Within r2SCAN+rVV10, amorphous Ge23Se42Te35 (remark: a learned potential made the glass) is found to have a harmonic heat capacity at 500 K of 0.259 J/g·K and a harmonic heat capacity at 600 K of 0.261 J/g·K.
amorphous Ge50Sb11Se39 was studied in r2SCAN+rVV10 (remark: a learned potential made the glass), where its harmonic heat capacity at 500 K equals 0.304 J/g·K and its harmonic heat capacity at 600 K equals 0.306 J/g·K.
Within r2SCAN+rVV10, melt-quenched amorphous Ge8Sb19Te18S55 (at.%) (remark: a learned potential made the glass) is found to have a harmonic heat capacity at 500 K of 0.348 J/g·K and a harmonic heat capacity at 600 K of 0.351 J/g·K.
melt-quenched amorphous B47C7N46 (at.%, 3.114 g/cm3) was studied in r2SCAN+rVV10 (remark: a learned potential made the glass; the glass is under strong stress), where its harmonic heat capacity at 100 K equals 0.0884 J/g·K, its harmonic heat capacity at 150 K equals 0.229 J/g·K, its harmonic heat capacity at 200 K equals 0.406 J/g·K, its harmonic heat capacity at 250 K equals 0.591 J/g·K, its harmonic heat capacity at 300 K equals 0.768 J/g·K and its harmonic heat capacity at 400 K equals 1.07 J/g·K.
Within r2SCAN+rVV10, melt-quenched amorphous Ta2O5–TeO2 (77 mol% Ta2O5, 23 mol% TeO2) (remark: a learned potential made the glass) is found to have a harmonic heat capacity at 100 K of 0.133 J/g·K, a harmonic heat capacity at 150 K of 0.192 J/g·K, a harmonic heat capacity at 200 K of 0.238 J/g·K, a harmonic heat capacity at 250 K of 0.273 J/g·K, a harmonic heat capacity at 300 K of 0.299 J/g·K and a harmonic heat capacity at 400 K of 0.334 J/g·K.
Within r2SCAN+rVV10, melt-quenched amorphous Hf0.5Al0.39Si0.11O1.47N0.22 (remark: a learned potential made the glass) is found to have a harmonic heat capacity at 100 K of 0.133 J/g·K, a harmonic heat capacity at 150 K of 0.208 J/g·K, a harmonic heat capacity at 200 K of 0.272 J/g·K, a harmonic heat capacity at 250 K of 0.322 J/g·K, a harmonic heat capacity at 300 K of 0.361 J/g·K and a harmonic heat capacity at 400 K of 0.413 J/g·K.
amorphous Zn55Ga28Zr17 oxide was studied in r2SCAN+rVV10 (remark: a learned potential made the glass), where its harmonic heat capacity at 100 K equals 0.219 J/g·K, its harmonic heat capacity at 150 K equals 0.318 J/g·K, its harmonic heat capacity at 200 K equals 0.393 J/g·K, its harmonic heat capacity at 250 K equals 0.448 J/g·K, its harmonic heat capacity at 300 K equals 0.488 J/g·K and its harmonic heat capacity at 400 K equals 0.538 J/g·K.
melt-quenched amorphous 38.3CaO·18.5Al2O3·36.8SiO2·6.5MgO was studied in r2SCAN+rVV10 (remark: a learned potential made the glass), where its harmonic heat capacity at 100 K equals 0.281 J/g·K, its harmonic heat capacity at 150 K equals 0.442 J/g·K, its harmonic heat capacity at 200 K equals 0.570 J/g·K, its harmonic heat capacity at 250 K equals 0.672 J/g·K, its harmonic heat capacity at 300 K equals 0.752 J/g·K and its harmonic heat capacity at 400 K equals 0.867 J/g·K.